1. SrCu2O3 in I41/amd: r2SCAN+U (remark: not an altermagnet) degree of spin polarisation of a current flowing in the best direction 0.00 %, maximal altermagnetic spin-splitting energy 0.00 eV, average altermagnetic spin splitting 0.000 eV
2. bismuth oxide fluoride in No. 84: a fit to the RPA's screening (on r2SCAN's bands) screening wave vector 1.24 Å⁻¹
3. MgNi2Bi in No. 63: r2SCAN+rVV10 formation energy from the elements -0.09 eV/atom
4. Ti3Ir8Ga in P4/mmm: DFT-r2SCAN bulk modulus B 296 GPa
5. BaIn2Te4 in Cccm: r2SCAN+rVV10 magnetic moment 0.00 μB per atom
6. CsTl2Fe3O6 in No. 4: r2SCAN+rVV10 magnetization allowing for noncollinear spins 0.00 T, net moment per magnetic atom from an unconstrained noncollinear calculation 0.00 μ_B
7. TiCrAs in No. 189: DFT-r2SCAN magnetic moment 0.70 μB per atom
8. BeMnO2 in No. 29: r2SCAN+U average volume per atom 9.5 Å³ per atom
9. phosphenic fluoride in No. 4: DFT-HSE06 theoretical minimum vertical gap between the valence and conduction bands 7.74 eV
10. Mg3SbP in P63cm: HSE06+D3 formation energy from the elements -0.58 eV/atom
11. WMoO5 in No. 7: r2SCAN+rVV10 average volume per atom 11.8 Å³ per atom
12. La2Cr2B3 in P-42m: DFT-r2SCAN maximum local moment m_max 1.96 μ_B, magnetisation μ_0M 0.00 T, magnitude of the spin polarisation of the Fermi-level density of states 0.00 %, E(lowest non-FM order) − E(FM) -242 meV per magnetic atom